DFT results

* Ti₅B₂As (I4/mcm): r²SCAN 4p orbital population per As atom (occupied states) 3.9, occupied As 4p band center relative to the Fermi level -4.24 eV
* Y₂(CN₂)NBr (Cmmm): r2SCAN shifted to the HSE06 gap n(0) 2.18, optical dielectric constant 4.76, refractive index at 589 nm 2.25, long-wavelength refractive-index anisotropy 0.141, optical birefringence at 589 nm 0.155, Abbe number (νd) 22
* Cu₃AsS₄ (P4̄3m): r²SCAN modulus of rigidity 31.2 GPa, Young's modulus 82.9 GPa, Poisson's ratio 0.33, crystallographic density Dx 4.50 g/cc, K 80.4 GPa, universal anisotropy index (5G_V/GR + KV/KR − 6) 0.77 [experimental value: Cu3AsS4 (enargite, Pmn21): density = 4.5 g/cm³; Cu3AsS4 (phase not stated): shear modulus = 47.5 GPa (298 K, ultrasound), Young's modulus = 132 GPa (298 K)]
* YPdAg2 (I4/mmm): r²SCAN bulk modulus 101 GPa